With HSE, we obtain for a •N≡Ga3 dangling bond with an added F, near the interface of Si<sub>3</sub>N<sub>4</sub> on polar-face GaN (interface 2 (Si<sub>3</sub>N<sub>4</sub> on N-polar GaN(000-1)), 1.0 Å into the GaN) (remark: one site in one model; the site was built around H, so may be tight; a lower structure may be missing; a nearby site is lower; a lower state of another sort isn't counted; not checked against measurements) a fluorine binding energy (positive when bound, relative to the free atom) for a charge-conserving reaction at q = 0 of 2.04 eV and an energy cost of removing the bound F as a free atom with the Fermi energy at the valence band edge E<sub>v</sub> of GaN of 2.04 eV.